[HSE06] Ti2Co3Ge (P63/mmc), (10-10) surface, 4.2 Å film: calculated band gap = 0.00 eV
[LDA] Y6TaNbO14 (C2/m, no. 12), neutral Nb_i, simulation box of 44 atoms: net spin magnetic moment per cell = 1 μB, largest single-site spin moment (m_max) = 0.511 μB
[r2SCAN] La5Y3S8 (R-3m, no. 166), Ba_La (site 1 of 3), substituted fraction x = 1/10: cell parameter a = 8.137 Å, c = 20.21 Å, mean dopant–neighbour distance over the 6 closest atoms = 2.975 Å, atomic volume change ΔΩ/Ω0 = 1.424 %
[SOGGA] Mn2B (I4/mcm), V substituting for Mn, 1 in 16 (remark: doubtful: it includes the strain energy of another functional's geometry): energy of substitution = -0.25 eV
[SOGGA] Ni2AuSn4 (R-3m, no. 166), Cd_Au, substituted fraction x = 1/4 (remark: doubtful: it includes the strain energy of another functional's geometry): energy of substitution = 0.67 eV
[r2SCAN] Pb3SSe2 (P-1), P substituting for Se (site 1 of 2), 1 in 8 (remark: doubtful): energy of substitution = 1.84 eV
[r2SCAN+rVV10] CaNiIn4(110) surface (Cmcm, no. 63), film thickness 8.5 Å: E_surf = 1.08 J m-2
[PBEsol] LaRhSi2 (Cmcm): ΔEf = -0.99 eV per atom
[HSEsol] Ta2NbCo9 (R-3m), (0001) surface, 18.5 Å film (remark: doubtful): workfunction = 5.09 eV
[r2SCAN] SrMgAgZn (R3m, no. 160), neutral Ag_Mg, simulation box of 32 atoms: mean radial shift ⟨Δr⟩ of the defect's first neighbours (negative if inward) = -0.021 Å, maximum displacement of a host atom from its unrelaxed position = 0.065 Å
[vdW-DF2] AuTe2Cl(010) surface (Cm, no. 8), film thickness 8.0 Å: ionization potential (IP) = 5.91 eV
[r2SCAN] HfTi3C2N2 (Pmmm, no. 47), neutral V_N (next to 2 Hf and 4 Ti), simulation box of 32 atoms: density of states within about 0.4 eV of the Fermi energy = 0.275 states/eV per atom
[HSE06] Ba4CaTe5 (R-3m, no. 166): calculated band gap = 2.23 eV
[HSE06] Ti2Au (I4/mmm, no. 139), neutral H_i, simulation box of 27 atoms: density of states within about 0.4 eV of the Fermi energy = 0.441 states/eV per atom
[r2SCAN] WPt8(001) surface (I4/mmm, no. 139), film thickness 7.8 Å: average nearest-neighbor distance = 2.646 Å, geometric slab thickness excluding atomic radii = 5.865 Å, minimum interatomic distance = 2.617 Å
[PBEsol] wolframite-type MgMoO4 (P2/c), (001) surface, 7.3 Å film: ionization potential (IP) = 7.06 eV
[LDA] SrCaNI (P-6m2, no. 187), neutral V_I (next to 6 Sr), 32-atom supercell, referenced to the pure elements (remark: doubtful: it includes the strain energy of another functional's geometry): E_form = 3.92 eV
[WC] chalcopyrite AgAlS2: calculated largest Eg near the Fermi energy = 2.073 eV, calculated electronic gap between occupied and empty levels = 2.073 eV [measured: band gap = 3.13 eV (chalcopyrite)]
[PBEsol] AgCu2SnSe4 (I-42m, no. 121), neutral V_Sn, 32-atom supercell, referenced to the pure elements: E_form = 3.12 eV
[SOGGA] Hg2Zn2SeTe3 (Pm, no. 6), neutral V_Zn (site 2 of 4), 32-atom supercell, referenced to the pure elements (remark: doubtful: it includes the strain energy of another functional's geometry): E_form = 1.93 eV
[PBEsol] chalcopyrite CuAlSe2, Ti_Cu, substituted fraction x = 1/10 (remark: doubtful: the moment doesn't fit the electron count, so bands are partly filled on this k-mesh): net spin magnetic moment per cell = 2.75 μB, largest single-site spin moment (m_max) = 1.584 μB
[PBEsol] Pt2Ni5Ga2 (C2/m): bulk modulus B = 219 GPa
[MACE-MPA-0 (machine-learned potential)] Ni5PdSi3 (Amm2, no. 38): cell volume per atom = 11.6 Å³/atom
[LDA] Mn3Sn (P63/mmc), Lu substituting for Mn, 1 in 18: density of states within about 0.4 eV of the Fermi energy = 1.328 states/eV per atom, spin polarization near EF = 30.53 %, net spin magnetic moment per cell = 26.51 μB, largest single-site spin moment (m_max) = 1.852 μB
[HSE12] MgGaAs (C2), (100) surface, 11.1 Å film: E_vac − E_CBM = 4.04 eV
[HSE06] La4AsTe3 (R-3m) (remark: doubtful: it includes the strain energy of another functional's geometry): ΔEf = -1.85 eV per atom
[PET-OMat-S (machine-learned potential)] Co5Ni7B4 (P1, no. 1) (remark: doubtful: the cells may differ in a second way, such as a distortion that only some of them made, so their differences needn't come from the stated change): excess enthalpy over a mechanical mixture of I-42m Ni3B and I-42m Co3B = 35.64 meV/atom
[HISS] SnGe4S2Se3 (R3m, no. 160): calculated band gap = 0.40 eV
[AM05] Ti2S3 (R-3, no. 148), Sn_Ti (site 2 of 3), substituted fraction x = 1/12: density of states within about 0.4 eV of the Fermi energy = 0.642 states/eV per atom
[r2SCAN] Mg2RuH4 (Cmcm, no. 63), Ir_Ru, substituted fraction x = 1/8: cell parameter a = 6.952 Å, b-axis length = 8.389 Å, c = 4.796 Å, mean dopant–neighbour distance over the 4 closest atoms = 1.655 Å, atomic volume change ΔΩ/Ω0 = 0.160 %
[r2SCAN] Sb2Ga2O4SeS (I4mm, no. 107): calculated band gap = 1.09 eV
[rSCAN] Sc2Zr2O7 (C2/m), (010) surface, 13.3 Å film (remark: doubtful: it includes the strain energy of another functional's geometry): E_surf = 1.18 J m-2